{"compound": "β-Si3N4(0001) with 6.0 F and 6.0 NH per nm²", "system": "top Si atom (originally bonded to 3 N and 1 F) carrying 1 CF3COO (the surface has 1 F fewer), 1.50 nm² cell", "method": "r2SCAN+rVV10", "Bader charge of the Si atom [e]": 3.25, "Q_Bader(ligands, total) [e]": -0.88, "outward shift of the Si atom [Å]": -0.02, "smallest bond length linking the silicon atom to the surface [Å]": 1.69, "number of surface atoms still bonded to the Si atom": 3}
{"compound": "luzonite Ga0.75Al0.25As", "system": "silicon interstitial (Si(i)), an ordered alloy", "method": "DFT-r2SCAN", "QTAIM charge of the Si atom with the defect in the +2 charge state [e]": 0.35, "QTAIM charge of the Si atom with the defect in the 0 charge state [e]": 0.28, "QTAIM charge of the Si atom with the defect in the -2 charge state [e]": 0.42}